DFT results

At the AM05 level, the (100) surface of MnNbO4 in I-4m2 (3.9 Å film) shows a magnetic moment per atom of 0.67 μB per atom.

According to HSE06, the (101) surface of BaSr2Fe2O6 in I4/mmm (3.8 Å film) (remark: not the ground state) has a magnetic moment per atom of 0.91 μB per atom.

At the HSE06 level, the (10-10) surface of Co3Zn in R-3m (6.5 Å film) shows a magnetic moment per atom of 1.44 μB per atom.

At the optPBE-vdW level, the (110) face of full-Heusler Rh2NiSn (6.5 Å film) shows a magnetic moment per atom of 0.36 μB per atom.

At the r²SCAN level, the (11-20) face of rhombohedral lanthanum cobalt manganite (8.2 Å film) shows a magnetic moment per atom of 0.60 μB per atom.

According to PBEsol, a (110) film of Ir2CoZn (about 8 Å thick, with Ru for the outermost Co) has a magnetic moment per atom of 0.21 μB per atom.

At the r²SCAN level, Co3Cu4 in R3m shows a magnetic moment per atom of 0.77 μB per atom.

At the HSE06 level, the (010) surface of V2Ti2O7 in P-1 (5.0 Å film) shows a magnetic moment per atom of 0.36 μB per atom.

According to PBEsol, the (001) surface of CeSF in P4/nmm (13.8 Å film) has a magnetic moment per atom of 0.32 μB per atom.

According to PBEsol, Sc3Zr3MnBi2 in P-62m has a magnetic moment per atom of 0.13 μB per atom.

At the PBEsol level, the (010) face of Tb2Fe2CSi2 in C2/m (5.8 Å film) shows a magnetic moment per atom of 1.87 μB per atom.

At the PBEsol level, the (10-11) face of LaMn6Sn4Ge2 in P6/mmm (12.2 Å film) shows a magnetic moment per atom of 1.07 μB per atom.

According to r²SCAN, Rh6NiAl5 in Cmmm has a magnetic moment per atom of 0.14 μB per atom.

According to HSEsol, BaEuTi2O5 in I4mm has a magnetic moment per atom of 0.80 μB per atom.

At the r²SCAN level, the (10-10) face of Tl2MnGeCl6 in R-3 (8.3 Å film) (remark: not the ground state) shows a magnetic moment per atom of 0.50 μB per atom.

At the PBEsol level, the (100) face of orthorhombic GdTiO3 (5.6 Å film) shows a magnetic moment per atom of 1.20 μB per atom.

According to LDA, the (10-10) face of Sc3FeIn3Ge2 in P-62m (6.1 Å film) has a magnetic moment per atom of 0.21 μB per atom.

According to r²SCAN, the (11-20) surface of FePt2 in P63/mmc (8.6 Å film) has a magnetic moment per atom of 1.38 μB per atom.

According to mTASK, the (010) surface of Li3SbNi2O6 in C2/m (8.9 Å film) has a magnetic moment per atom of 0.33 μB per atom.

At the PBEsol level, the (11-20) face of KMnSbI6 in P312 (11.3 Å film) shows a magnetic moment per atom of 0.56 μB per atom.

According to r²SCAN, the (010) surface of CrCoP in Pnma (7.0 Å film) has a magnetic moment per atom of 1.08 μB per atom.

According to BEEF-vdW, the (101) face of MnFe2F8 in I-42m (8.7 Å film) (remark: not the ground state; doubtful: the result may owe much to the strain of another method's geometry) has a magnetic moment per atom of 1.34 μB per atom.

According to LDA, the (110) surface of VRhSb in F-43m (6.4 Å film) has a magnetic moment per atom of 0.32 μB per atom.

At the r²SCAN level, a (11-20) film of LaZrPd2Sb2 (about 9 Å thick (on the ordered crystal's own axes), with Gd for the outermost La) shows a magnetic moment per atom of 0.75 μB per atom.